Simulation summary

- baddeleyite-type HfO2, complex of a Ba atom occupying a Hf lattice site and Cu in an interstitial position, net charge -1 e: r2SCAN meta-GGA (remark: such values missed their lab check) initial-state O 1s BE shift vs. pristine bulk (one atom, 1.7 Å from defect center) -0.33 eV, initial-state O 1s BE shift vs. pristine bulk (one atom, 1.8 Å from defect center) -0.11 eV, initial-state O 1s BE shift vs. pristine bulk (one atom, 2.4 Å from defect center) -0.69 eV, initial-state O 1s BE shift vs. pristine bulk (one atom, 2.7 Å from defect center) -0.61 eV, initial-state O 1s BE shift vs. pristine bulk (one atom, 2.8 Å from defect center) 0.17 eV, initial-state O 1s BE shift vs. pristine bulk (one atom, 3.2 Å from defect center) -0.64 eV